Computed values

crystal & symmetry & theory & remark & formation energy per atom [eV/atom] \\
\hline
Ti4MnIr & P4/mmm & MACE-MPA-0 (machine-learned potential) & - & -0.4 \\
Sc₈AsP₃Sb₄ & I4/mmm & MACE-MPA-0 (machine-learned potential) & - & -1.1 \\
Ni3Al2ZnGa & C2/m & PBEsol & - & -0.4 \\
Ru₄CoIr₇ & C2 & TM & doubtful: it includes the strain energy of another functional's geometry & 0.0 \\
BaIrRh2In4 & R-3m & TM & doubtful: it includes the strain energy of another functional's geometry & -0.3 \\
BaPt₂Sb₂ & C2/m & LDA & doubtful: it includes the strain energy of another functional's geometry & -0.8 \\
MgTbNi & Cmcm & r2SCAN & doubtful: it includes the strain energy of another functional's geometry & -0.3 \\
MnAg₃Pt₅ & Imm2 & PBEsol & - & 0.0 \\